A sulfur-site vacancy (V_S) in hexagonal ordered GaSe0.75S0.25 [P63mc, #186] (at the chemical potential limit most favorable to the defect) was studied in r²SCAN+rVV10 with HSE06 band edges, where its defect formation energy of the 0 charge state for E_F at the valence band edge equals 1.88 eV, its defect formation energy of the -1 charge state for E_F at the valence band edge equals 3.02 eV and its defect formation energy of the -2 charge state for E_F at the valence band edge equals 4.22 eV.